[r²SCAN] orthorhombic GaZrF7 (Pnma): volume = 12 Å³/atom
[r2SCAN+rVV10] monoclinic Sr3MgCdSb2Te2 (001) (P2/m): surface energy = 0.6 J/m2